{"formula": "monoclinic RbCrP2SeS6", "sg": "No. 5", "xc": "r2SCAN+rVV10", "electron effective mass me* along the b direction [mₑ]": 2.2, "electron effective mass at 9° from [101] [mₑ]": 10, "electron effective mass at 8° from [10−1] [mₑ]": 19}